DFT results

Task: estimate the r²SCAN result for a neutral missing oxygen atom (v_O) (next to 3 Li, 1 Mg and 2 Ru) in Li2MgO4Ru [P2/m] (supercell of 32 atoms).
Answer: average outward displacement of the defect's nearest neighbors 0.042 Å and largest atomic shift in the host crystal 0.254 Å

Q: What does r²SCAN give for a neutral V-on-Ta antisite (site 1 of 2) in VTa4NbC6 [P-3m1] (48-atom cell)?
A: The average outward displacement of the defect's nearest neighbors is -0.024 Å and the largest atomic shift in the host crystal is 0.112 Å.

Q: What does r²SCAN give for a neutral missing hafnium atom (v_Hf) (next to 8 Ru) in Hf3IrRu2 [P4/mmm] (supercell of 24 atoms)?
A: The average outward displacement of the defect's nearest neighbors is 0.042 Å and the largest atomic shift in the host crystal is 0.167 Å.

Q: What does r²SCAN give for a neutral missing aluminum atom (v_Al) in Al3PdTa2 [P63/mmc] (supercell of 36 atoms)?
A: The average outward displacement of the defect's nearest neighbors is -0.041 Å and the largest atomic shift in the host crystal is 0.230 Å.

Task: estimate the r2SCAN+D3(BJ) result for a neutral missing sulfur atom (v_S) (site 3 of 4) in S2Se2SnTi [P3m1] (supercell of 48 atoms).
Answer: average outward displacement of the defect's nearest neighbors -0.004 Å and largest atomic shift in the host crystal 0.068 Å

Q: What does HSE give for a neutral missing selenium atom (v_Se) (next to 1 Cd and 3 Mg) in Cd2Mg2Se3Te [Cm] (supercell of 32 atoms)?
A: The average outward displacement of the defect's nearest neighbors is -0.150 Å and the largest atomic shift in the host crystal is 0.931 Å.

Task: estimate the r²SCAN result for neutral lithium on the manganese site (Li_Mn) in Li2MnS4Sc [P2/m] (supercell of 32 atoms).
Answer: average outward displacement of the defect's nearest neighbors 0.167 Å and largest atomic shift in the host crystal 0.241 Å

Q: What does r²SCAN give for neutral cobalt on the platinum site (Co_Pt) (5-fold site) in Ca2CoPt3Si4 [P-4m2] (supercell of 30 atoms)?
A: The average outward displacement of the defect's nearest neighbors is -0.171 Å and the largest atomic shift in the host crystal is 0.193 Å.

Task: estimate the r2SCAN+rVV10 result for a neutral missing hydrogen atom (v_H) (site 3 of 4) in FH4MnO5P [P-1] (supercell of 24 atoms).
Answer: average outward displacement of the defect's nearest neighbors 0.185 Å and largest atomic shift in the host crystal 0.364 Å

Q: What does r²SCAN give for a neutral missing aluminum atom (v_Al) in AlSe2Y4 [P21/m] (supercell of 28 atoms)?
A: The average outward displacement of the defect's nearest neighbors is -0.139 Å and the largest atomic shift in the host crystal is 0.345 Å.

Q: What does r²SCAN give for a neutral missing titanium atom (v_Ti) (site 1 of 2) in AlC4Ti8 [I4/m] (supercell of 26 atoms)?
A: The average outward displacement of the defect's nearest neighbors is -0.025 Å and the largest atomic shift in the host crystal is 0.202 Å.

Q: What does GGA-PBEsol give for a neutral Bi vacancy in USbBi [P4/nmm] (24-atom cell)?
A: The average outward displacement of the defect's nearest neighbors is -0.026 Å and the largest atomic shift in the host crystal is 0.102 Å.

Q: What does r²SCAN give for a neutral missing germanium atom (v_Ge) (site 2 of 2) in AuGe3Sr2 [Fmmm] (supercell of 24 atoms)?
A: The average outward displacement of the defect's nearest neighbors is -0.011 Å and the largest atomic shift in the host crystal is 0.179 Å.

Q: What does r²SCAN give for neutral gallium on the phosphorus site (Ga_P) (site 1 of 6) in Al2Ga3InP6 [Pmm2] (supercell of 24 atoms)?
A: The average outward displacement of the defect's nearest neighbors is 0.085 Å and the largest atomic shift in the host crystal is 0.159 Å.

Task: estimate the r²SCAN result for neutral zinc on the rhodium site (Zn_Rh) (next to 4 Rh, 4 W and 4 Zn) in Rh3W2Zn [P4/mmm] (supercell of 24 atoms).
Answer: average outward displacement of the defect's nearest neighbors 0.024 Å and largest atomic shift in the host crystal 0.038 Å

Q: What does r²SCAN give for a neutral missing sulfur atom (v_S) (site 2 of 6) in Cd2HgMg3S6 [Cm] (supercell of 36 atoms)?
A: The average outward displacement of the defect's nearest neighbors is -0.255 Å and the largest atomic shift in the host crystal is 1.260 Å.

Task: estimate the r²SCAN result for a neutral Ga vacancy in MgScGa [P63/mmc] (36-atom cell).
Answer: average outward displacement of the defect's nearest neighbors -0.032 Å and largest atomic shift in the host crystal 0.237 Å

Task: estimate the r²SCAN result for a neutral missing aluminum atom (v_Al) in aluminate sodalite Al6Cd4O12S (supercell of 46 atoms).
Answer: average outward displacement of the defect's nearest neighbors 0.089 Å and largest atomic shift in the host crystal 0.372 Å

Task: estimate the r²SCAN result for a neutral missing cadmium atom (v_Cd) (next to 3 S and 1 Se) in Cd3SSe4Zn2 [Cm] (supercell of 30 atoms).
Answer: average outward displacement of the defect's nearest neighbors -0.062 Å and largest atomic shift in the host crystal 0.159 Å

Task: estimate the HSE result for a neutral missing oxygen atom (Va_O) (2-fold site) in Ba2O8SrV2 [R-3m] (supercell of 26 atoms) (remark: doubtful: the cell's symmetry or starting geometry may have kept it from a lower structure).
Answer: average outward displacement of the defect's nearest neighbors 0.128 Å and largest atomic shift in the host crystal 0.128 Å

Task: estimate the r²SCAN result for a neutral missing tellurium atom (v_Te) (site 5 of 6) in Cd3Te8Zn5 [Pmm2] (supercell of 32 atoms).
Answer: average outward displacement of the defect's nearest neighbors -0.244 Å and largest atomic shift in the host crystal 0.869 Å

Task: estimate the r²SCAN result for a neutral missing copper atom (v_Cu) in quadruple perovskite Cu3Fe4LaO12 (supercell of 40 atoms) (remark: doubtful).
Answer: average outward displacement of the defect's nearest neighbors 0.181 Å and largest atomic shift in the host crystal 0.181 Å

Task: estimate the r²SCAN result for a neutral missing cadmium atom (v_Cd) (site 4 of 5) in Cd5HgSeTe5 [P3m1] (supercell of 36 atoms).
Answer: average outward displacement of the defect's nearest neighbors -0.246 Å and largest atomic shift in the host crystal 0.279 Å

Q: What does r²SCAN give for a neutral missing boron atom (v_B) in B6Co4O13 [I-43m] (supercell of 46 atoms) (remark: not the ground state)?
A: The average outward displacement of the defect's nearest neighbors is 0.203 Å and the largest atomic shift in the host crystal is 0.218 Å.

Q: What does GGA-PBEsol give for neutral manganese on the uranium site (Mn_U) in MnO4U [Imma] (supercell of 24 atoms) (remark: doubtful: the result may have an error that comes from the set-up or the analysis)?
A: The average outward displacement of the defect's nearest neighbors is -0.024 Å and the largest atomic shift in the host crystal is 0.161 Å.

Task: estimate the r²SCAN result for a neutral missing silver atom (v_Ag) (site 3 of 3) in Ag3In6Ni [P3m1] (supercell of 30 atoms).
Answer: average outward displacement of the defect's nearest neighbors -0.092 Å and largest atomic shift in the host crystal 0.271 Å

Q: What does r2SCAN+D3(BJ) give for a neutral missing chlorine atom (Va_Cl) in VCl3 (vanadium(III) chloride) [P-31m] (supercell of 24 atoms)?
A: The average outward displacement of the defect's nearest neighbors is 0.361 Å and the largest atomic shift in the host crystal is 0.367 Å.

Q: What does r²SCAN give for a neutral missing aluminum atom (v_Al) in AlBBaF2O3 [P63/m] (supercell of 48 atoms)?
A: The average outward displacement of the defect's nearest neighbors is 0.240 Å and the largest atomic shift in the host crystal is 0.246 Å.

Q: What does r²SCAN give for neutral calcium on the indium site (Ca_In) in CaGeIn [P63/mmc] (supercell of 36 atoms)?
A: The average outward displacement of the defect's nearest neighbors is -0.046 Å and the largest atomic shift in the host crystal is 0.398 Å.

Q: What does r²SCAN give for a neutral missing palladium atom (v_Pd) (next to 2 Au, 4 In and 6 Pd) in AuIn2Pd5 [I4/mmm] (supercell of 32 atoms)?
A: The average outward displacement of the defect's nearest neighbors is -0.035 Å and the largest atomic shift in the host crystal is 0.060 Å.

Task: estimate the r²SCAN result for a neutral missing iron atom (v_Fe) in CoFeSi [P-62m] (supercell of 27 atoms).
Answer: average outward displacement of the defect's nearest neighbors -0.023 Å and largest atomic shift in the host crystal 0.457 Å

Task: estimate the r²SCAN result for a neutral missing titanium atom (v_Ti) (6-fold site) in C2PtTi3 [P63/mmc] (supercell of 48 atoms).
Answer: average outward displacement of the defect's nearest neighbors 0.094 Å and largest atomic shift in the host crystal 0.096 Å